First-principles data

| Compound | Case | Functional | Remark | Result |
|---|---|---|---|---|
| H loss from cyclo[CCH(O)CH2CH2CCHCH2CH2]* to the surface, giving cyclo[CCCH2CH2CCH(O)CH2CH2]* + H*, on Ir(100) | - | rev-vdW-DF2 | - | C-H bond length in the transition state (breaking bond) 1.49 angstrom; ν_imag of the transition state (magnitude, slab frozen) 745 cm-1; Bader charge on the adsorbate in the transition state (net) -0.84 e; ZPE difference between transition state and initial state -0.14 eV |
| formation of Ni(CH2CHCH2)(CH2CHCH)* and H* from Ni(CH2CHCH2)2* on the Al/Ni-terminated NiAl(110) slab with CH2CHCH2 preadsorbed at a surface density of 2.1 nm⁻² | surface cell area 0.94 nm² | rev-vdW-DF2 | - | C-H bond length in the transition state (breaking bond) 1.52 angstrom; ν_imag of the transition state (magnitude, slab frozen) 699 cm-1; Bader charge on the adsorbate in the transition state (net) -0.59 e; ZPE difference between transition state and initial state -0.15 eV |
| the reaction CH4* → CH3* + H* on Ni-terminated δ-Ni2Si(100) (axes b < a < c) precovered with 7.6 CH3 per nm² | 1.05 nm² cell | rev-vdW-DF2 | the layer rearranges into a higher form than its reference, and a lower one may exist; the search may have missed a lower arrangement of the layer | C-H bond length in the transition state (breaking bond) 1.71 angstrom; ν_imag of the transition state (magnitude, slab frozen) 879 cm-1; Bader charge on the adsorbate in the transition state (net) -0.19 e; ZPE difference between transition state and initial state -0.12 eV |
| the reaction CH2CNCCH2* → CH2CNCCH* + H* on Co/Si-terminated CoSi2(110) | - | rev-vdW-DF2 | - | C-H bond length in the transition state (breaking bond) 1.71 angstrom; ν_imag of the transition state (magnitude, slab frozen) 778 cm-1; Bader charge on the adsorbate in the transition state (net) -2.48 e; ZPE difference between transition state and initial state -0.13 eV |
| dissociation of CH3CH* into CH2CH* and H* on the Si-terminated HfSi(210) surface (lattice parameters b < c < a) | - | rev-vdW-DF2 | - | C-H bond length in the transition state (breaking bond) 1.83 angstrom; ν_imag of the transition state (magnitude, slab frozen) 871 cm-1; Bader charge on the adsorbate in the transition state (net) -1.46 e; ZPE difference between transition state and initial state -0.15 eV |
| reaction Ti(CH3)2Cp2* → Ti(cyclo[CCHCHCHCH])(CH3)2(Cp)* + H* on Si-terminated C54-TiSi2(111) precovered with 13.2 H per nm² | surface cell area 1.82 nm² | rev-vdW-DF2 | the layer has a lower arrangement that the search missed; the surface itself rearranges; counts from the reactant's rearranged layer; the top may be too high, as its layer is in a higher form than the reactant's; the search may have missed a lower arrangement of the layer; may include a further rebuilding of the surface | C-H bond length in the transition state (breaking bond) 1.57 angstrom; ν_imag of the transition state (magnitude, slab frozen) 1258 cm-1; Bader charge on the adsorbate in the transition state (net) -0.60 e; ZPE difference between transition state and initial state -0.18 eV |
| reaction Rh(acac)(cod)* → Rh(cyclo[CH2CH2CHCHCH2CHCHCH])(acac)* + H* on Rh(111) precovered with 4.5 C2H5 per nm² | 1.57 nm² cell, acac: acetylacetonate, cod: 1,5-cyclooctadiene | rev-vdW-DF2 | - | C-H bond length in the transition state (breaking bond) 1.59 angstrom; ν_imag of the transition state (magnitude, slab frozen) 854 cm-1; Bader charge on the adsorbate in the transition state (net) -0.01 e; ZPE difference between transition state and initial state -0.21 eV |
| CH3CH2CH2* → CH3CHCH2* + H* on Al/Cu-terminated η2-CuAl(001) (axes b < c < a) | - | rev-vdW-DF2 | - | C-H bond length in the transition state (breaking bond) 2.02 angstrom; ν_imag of the transition state (magnitude, slab frozen) 193 cm-1; Bader charge on the adsorbate in the transition state (net) -0.81 e; ZPE difference between transition state and initial state -0.14 eV |
| reaction Mo(C6H6)* → Mo(cyclo[CCHCHCHCHCH])* + H* on Si-terminated Mo5Si3(110) | - | rev-vdW-DF2 | - | C-H bond length in the transition state (breaking bond) 1.54 angstrom; ν_imag of the transition state (magnitude, slab frozen) 966 cm-1; Bader charge on the adsorbate in the transition state (net) -0.08 e; ZPE difference between transition state and initial state -0.17 eV |
| the reaction CHCHCHCHCHO* + O* → CHCHCHCHCO* + OH* on Pt(111) | - | rev-vdW-DF2 | - | C-H bond length in the transition state (breaking bond) 1.52 angstrom; H–O distance in the transition state, forming bond 1.10 angstrom; ν_imag of the transition state (magnitude, slab frozen) 464 cm-1; Bader charge on the adsorbate in the transition state (net) -0.47 e; ZPE difference between transition state and initial state -0.16 eV |
| CH3CH(CH3)OH* → CH3C(CH3)OH* + H* on Ru(0001) already carrying 9.8 × 10¹⁴ CO/cm² | surface cell area 1.02 nm² | rev-vdW-DF2 | the barrier may be too high, as the path starts above the reactants' lowest state; the barrier may be too low, as DFT didn't follow the whole path | C-H bond length in the transition state (breaking bond) 1.80 angstrom; ν_imag of the transition state (magnitude, slab frozen) 264 cm-1; Bader charge on the adsorbate in the transition state (net) 0.45 e; ZPE difference between transition state and initial state -0.19 eV |